Simulation summary

1. cubic double perovskite Ba$_2$LuBiO$_6$: DFT (PBEsol) volume 15.3 Å³/atom